Calculated properties

According to r2SCAN with semicore states, an O atom (bonded to 1 In, 1 Ga and 1 Zn at 1.86 to 2.21 Å) in InGaZnO₄ in the amorphous state (no defects, quench #4) (remark: such values missed their lab check; a learned potential made the glass) has an oxygen-17 quadrupolar coupling C_Q of -3.01 MHz.